formula; space group; functional; work function [eV]
(001)-oriented monoclinic Bi2SrK surface; C2/m; r2SCAN; 2.51
(110)-oriented beta-BiPd surface; -; r2SCAN; 4.30
(10-12)-oriented trigonal Ga4Zr8CN3 surface; P-3m1; r2SCAN; 3.39
(10-10)-oriented trigonal Zn2Rh3Ti surface; P-3m1; r2SCAN+rVV10; 4.39